First-principles data

r2SCAN-D4//ωB97X-D3(BJ) predicts that the Mo(C₄H₆)(CO)₃⁺ + CO + 2e⁻ channel in electron ionization of gas-phase Mo(C₄H₆)(CO)₄ (ligand: butadiene) (remark: not checked against measurements) has a 0 K thermochemical threshold energy of 9.01 eV.
RPBE//rev-vdW-DF2 gives cyclo[C(C)CHCHCHCH] adsorbed on Rh(111) (remark: the same calculation in rev-vdW-DF2 missed its lab check) an E_f (vs. CH₄(g), H₂(g)) of 7.90 eV.
r2SCAN+rVV10 predicts that polar o-ZrO₂ with 3.12% of the cations replaced by Ba and 1.56% of the O sites left vacant as compensation ((001) film at +2% biaxial strain, one quasi-random Zr31BaO63 cell, uniform polarization reversal with oxygen crossing the cation planes, through Pbcm) (remark: not checked against measurements) has a ΔEsw (switching barrier) of 135.0 meV per formula unit, an end-point energy difference of the switching path (final minus initial) at fixed dopant arrangement of 0.0 meV per formula unit and a c-axis spontaneous polarization, half the polarization change on switching of 67.4 μC cm⁻².
r2SCAN+rVV10 predicts that one triplet O2 molecule in organosilicate glass (SiCOH) with CH2 as a quarter of its bridges (modelled as Si32C16O48H32) (at one cell's bottleneck, in a ring of 8 Si, 2 C and 6 O atoms, centred 2.11 Å from the nearest atom of the undisturbed glass, closest contact O to H 2.23 Å, at the transition state) (remark: the glass is a bond-switching model; the search can miss sites where the gas takes an electron or reacts) has a highest harmonic vibrational wavenumber of the guest in the rigid glass of 1630 cm^-1, a 2nd highest guest harmonic frequency in the frozen-host approximation of 270 cm^-1, a 3rd highest harmonic vibrational wavenumber of the guest in the rigid glass of 240 cm^-1, a 4th highest harmonic vibrational wavenumber of the guest in the rigid glass of 200 cm^-1 and a 5th highest harmonic vibrational wavenumber of the guest in the rigid glass of 170 cm^-1.
PBEsol + defect scattering theory predicts that silicon on the ruthenium site in Ru₂Si (space group Pnma) (the 4c Ru site whose nearest neighbor is Si at 2.45 Å) (remark: not checked against measurements) has an isotropic average of the dilute-limit defect resistivity per at.% of 50.5 μΩ cm per at.%.
B2GP-PLYP-D3(BJ)//ωB97X-D3(BJ) predicts that the gas-phase dissociation SiCl3(OMe) → SiCl2(OMe) + Cl (remark: not checked against measurements) has a bond strength (BDE, 0 K) of 4.75 eV.
rev-vdW-DF2 predicts that the band of the Ge-Cl stretch of Cl bonded to Ge (one mode per cell) at the reacting site before the step GeH4(g) + Cl* → GeH3* + HCl(g) (at a surface Ge atom next to Si) on Si(001)(2×1)-Cl (2.4 nm² cell) (remark: not checked against measurements) has an IR intensity per cell with the field normal to the surface of 7.6 km/mol.
RPBE//rev-vdW-DF2 predicts that nickel monophosphide (space group Pbca) (remark: not checked against measurements) has a harmonic Gibbs free energy of formation at 200 °C from solid Ni and black phosphorus of -0.423 eV atom⁻¹, a harmonic Gibbs free energy of formation at 300 °C from solid Ni and black phosphorus of -0.422 eV atom⁻¹ and a harmonic Gibbs free energy of formation at 400 °C from solid Ni and black phosphorus of -0.421 eV atom⁻¹.
r2SCAN ΔSCF on r2SCAN+rVV10 geometries predicts that an N atom (in C12H29HfN3; bonded to 2 C and Hf; N-C 1.46 Å, N-Hf 2.02 Å; one of 2 alike) of the adsorbed product of the step O-Hf(NEt2)3* + H → O-Hf(NEt2)2(NEtCHMe)* + H2 (earlier: Hf(NEt2)4 binds at O-H and loses NEt2 as HNEt2) on α-cristobalite SiO2(101) with 4.9 single silanols per nm² (coverage 0.61 per nm²) (remark: not checked against measurements; the product may have lower forms) has a core-level N 1s binding-energy shift (relative to N bonded to 2 C and Hf in gaseous Hf(NEt2)4) of 0.17 eV, an initial-state part of the N 1s shift (relative to N bonded to 2 C and Hf in gaseous Hf(NEt2)4) of 0.71 eV and a final-state (screening) part of the N 1s shift (relative to N bonded to 2 C and Hf in gaseous Hf(NEt2)4) of -0.54 eV.
r2SCAN+rVV10//rev-vdW-DF2 predicts that Al(CH₃)₂Cl_ads → Al(CH₃)Cl_ads + CH₃_ads on CuAl₂(001) (θ phase, Al termination, 21.9 preadsorbed Cu/nm²) (1.46 nm² cell) (remark: the same calculation in rev-vdW-DF2 missed its lab check on clean surfaces' barriers; the layer has a lower arrangement that the search missed; the barrier may be too high, as the path starts above the reactants' lowest state; the surface itself rearranges; counts from the reactant's rearranged layer; the top may be too high, as its layer is in a higher form than the reactant's; the layer is metastable) has an apparent activation barrier, referenced to the gas-phase reactant of -1.86 eV and a difference in gas-referenced transition-state energy between the covered and clean surfaces (covered − clean) of -0.72 eV.
r2SCAN+rVV10 predicts that In/h-BN free-standing monolayer with a pentagon-heptagon grain boundary, tilt angle 21.8°, homoelemental B-B bonds (one In atom) (where it lands from below) (remark: this method missed its lab check) has a z − z_mid, with z_mid the mid-plane of the sheet of -2.39 Å.
detailed balance with unit sticking on optB88-vdW//rev-vdW-DF2 predicts that Al(Me-AMD)Cl₂ adsorbed on Al/Ni-terminated NiAl(110) (Me-amd: N,N'-dimethylacetamidinate) (remark: the same calculation in rev-vdW-DF2 missed its lab check on binding energies) has a common logarithm of the desorption rate coefficient k_des in s⁻¹ at 200 °C of 2.7, a common logarithm of the desorption rate coefficient k_des in s⁻¹ at 300 °C of 5.6 and a common logarithm of the desorption rate coefficient k_des in s⁻¹ at 400 °C of 7.6.
r2SCAN on r2SCAN+rVV10 geometries gives a surface O atom (bonded to 3 Ti; accepting an H bond from N; 0.1 Å below the adsorbate-free surface's top heavy atom) beside reacted HNMe2 (turned into C2H8N (with H from the slab, with no bond to the surface)) on TiN(111), with a full layer of O in the places of the next N, and H on one O in three (coverage 1.08 per nm²) (remark: an idealized termination; other products may be lower; the hole is probably overscreened in this small cell) a final-state Bader charge of O, including the core-hole charge of -0.82 e.
r2SCAN+rVV10 gives trisilylamine adsorbed on a free sheet of graphene (coverage 0.77 per nm², intact) (remark: not checked against measurements) an adsorption energy (negative if bound) of -0.50 eV.
ωB97X-D3(BJ) predicts that gaseous MoCl3Br2 (name: dibromotrichloromolybdenum) has a minimum Mo–Cl distance between central atom and ligand of 2.179 Å, a maximum centre-to-ligand Mo–Cl distance of 2.274 Å, a Mo–Br distance (center to ligand) of 2.381 Å, a Br–Mo–Br angle of 126 degrees, a minimum Br-Mo-Cl angle of 87 degrees and a θ_max(Br–Mo–Cl) of 117 degrees.
PBE0-D3(BJ)/SMD//B3LYP-D4 predicts that the reaction of the OH⁻ anion with In(OH)₂(H₂O)–NHIn(OH)₂(H₂O) (model compound for InN) that cleaves the In–N linkage in water (3 further explicit waters, etchant at 1 mol/L, hydrolysis) (remark: this method missed its lab check; the metal has fewer neighbors than in many solids, so may react far more easily than its film; the metal may hold too few waters; ωB97M-V's barriers on metals are below measured ones; forms with a further bridge, which can be much lower, were left out) has an activation free energy at 25 °C (largest rise from the reactants or any earlier minimum) of 50.0 kJ mol⁻¹ and a log10 of the Eyring rate constant per bond (s⁻¹) at 25 °C and 1 M etchant of 4.0.
rev-vdW-DF2 gives decomposition of surface-bound cyclo[CH(SiH₃)CHCHCHCH] to surface cyclopentadienyl and surface SiH₃ on NiSi(111) terminated by both Ni and Si (remark: a much lower path may exist; the saddle is mainly another motion than the bond's breaking) a silicon-carbon distance in the activated complex (bond being broken) of 2.32 Å, a ν_imag of the transition state (magnitude, slab frozen) of 145 cm^-1, a net QTAIM charge on the adsorbate in the transition state of -0.44 e and a ZPE correction to the forward barrier of -0.05 eV.
r2SCAN with spin–orbit coupling + Boltzmann transport with a constant mean free path gives CaAuBi (space group F-43m) (r2SCAN structure) (remark: the same calculation in r2SCAN missed its lab check; without dispersion, so weakly bound layers or chains may lie too far apart) a Hall carrier density at 295 K from the absolute value of the average Hall coefficient of 0.0828 ×10²² cm⁻³ and a Hall mobility per nm of mean free path at 295 K of 8.49 cm²/Vs.
scalar-relativistic MP2 predicts that the isolated neutral Co–Nb diatomic system (lowest electronic state found, relative to the separate atoms) (remark: not checked against measurements) has an interatomic potential at 0.3 Å of 7269.0 eV, an interatomic potential at 0.35 Å of 4848.9 eV, an interatomic potential at 0.4 Å of 3378.9 eV, an interatomic potential at 0.45 Å of 2412.8 eV, an interatomic potential at 0.5 Å of 1760.3 eV and an interatomic potential at 0.6 Å of 985.6 eV.
HSE06 on r2SCAN geometries gives an In atom (with a share of the trapped electrons; neighbours O at 2.32, 2.33, 2.38, 2.43 and 2.61 Å; nearest metal In at 3.11 Å; 3.54 Å from the defect) at interstitial H (charge -1; as a hydroxyl; nearest metals Ga at 2.5 Å, In at 2.6 Å, Ga at 2.7 Å, In at 2.7 Å and In at 3.5 Å) in amorphous In-Ga-O with In:Ga = 1:2 (remark: such values missed their lab check, which had only other elements; a learned potential made the glass; metals trap two of the electrons, and in HSE06 such forms are almost never as stable as charge +1; includes a lasting rearrangement of the glass; the sign means little, as η is near 1) a ¹¹⁵In NQCC (C_Q) of -230 MHz and an asymmetry ηQ of the quadrupole coupling tensor of 0.92.
transition-state theory on r2SCAN+rVV10 gives the reaction SiH2I2 → SiH2I* + I* at a full inhibitor layer of aniline (bound by aniline → C6H6N* + ½ H2; 2.0 per nm²), less one molecule per cell, on clean (110) facet of W (1.48 nm² cell, gas at 10 Pa) (remark: not checked against measurements; an upper limit; other bonds change too; with estimated vibrations) a log10 of the site-normalized net reaction rate in s⁻¹ at 250 °C, with competing channels neglected of 4.1, a log10 of the site-normalized net reaction rate in s⁻¹ at 400 °C, with competing channels neglected of 4.1 and a log10 of the site-normalized net reaction rate in s⁻¹ at 550 °C, with competing channels neglected of 4.0.
r2SCAN+rVV10 predicts that an unsupported (101) nanosheet comprising 8 cationic layers of orthorhombic Pca21-ZrO₂ (polar axis c, with 3 HF taken up on each face per 37 Å² cell) (remark: not checked against measurements; it may have no barrier to the lower form; only metastable) has an avg. bond length (cation layer no. 1 from the +P surface) of 2.113 Å, an avg. bond length (cation layer no. 2 from the +P surface) of 2.151 Å, an avg. bond length (cation layer no. 3 from the +P surface) of 2.146 Å, an avg. bond length (cation layer no. 4 from the +P surface) of 2.130 Å, an avg. bond length (cation layer no. 5 from the +P surface) of 2.138 Å and an avg. bond length (cation layer no. 6 from the +P surface) of 2.124 Å.
ωB97X-D3(BJ) gives gaseous B2Br4 (name: diboron tetrabromide) a Hirshfeld charge per Br atom of -0.01 e and a Hirshfeld charge per B atom of 0.03 e.
CCSD(T)//PBE0-D3(BJ) gives the gas-phase reaction Si(nPr)Cl3 + HF → SiFCl3 + C3H8 an enthalpy change of the reaction at 298 K of -118.9 kJ mol⁻¹.